DFT results

crystal & method & remark & result \\
\hline
one Mo atom on free-standing graphene with a six-atom hole (one ring) whose 6 rim atoms each carry one H & RPBE on r2SCAN+rVV10 geometries & not checked against measurements; assumes that the spin changes freely & through-sheet diffusion barrier from where the atom lands 2.24 eV \\
one W atom adsorbed on 6% biaxially tensile-strained free-standing monolayer h-BN with a single B vacancy & r2SCAN+rVV10 & not checked against measurements; assumes that the spin changes freely; leaving the opening costs more & through-sheet diffusion barrier from where the atom lands 0.34 eV \\
one Cr atom on free-standing graphene with a 21.8° tilt boundary of pentagons and heptagons & r2SCAN+rVV10 & not checked against measurements & through-sheet diffusion barrier from where the atom lands 5.36 eV \\
Sb adatom on free-standing 1L 1H-WSe2 with one V_W point defect & rev-vdW-DF2 on r2SCAN+rVV10 geometries & not checked against measurements; a trap on the path costs more to leave; from below, a trap on the path costs more to leave; assumes that the spin changes freely; leaving the opening costs more & permeation barrier through the sheet from the upper side, relative to the adsorption site where the atom lands 1.15 eV; penetration barrier from below, relative to the landing site 1.15 eV \\
single rhodium adatom on suspended monolayer ZrS2 (1T polytype) without defects & rev-vdW-DF2 on r2SCAN+rVV10 geometries & not checked against measurements; may not be converged & through-sheet diffusion barrier from where the atom lands 2.12 eV \\
single iron adatom on suspended monolayer ZrS2 (1T polytype) without defects & r2SCAN+rVV10 & not checked against measurements & through-sheet diffusion barrier from where the atom lands 2.81 eV \\
one Pd atom adsorbed on 4% biaxially tensile-strained free-standing monolayer h-BN with a single B vacancy & HSE06+rVV10 on r2SCAN+rVV10 geometries & not checked against measurements; leaving the opening costs more & through-sheet diffusion barrier from where the atom lands 0.98 eV \\
In on free-standing graphene with an O_4 divacancy (O substituting rim carbons) & HSE06+rVV10 on r2SCAN+rVV10 geometries & not checked against measurements & through-sheet diffusion barrier from where the atom lands 3.00 eV \\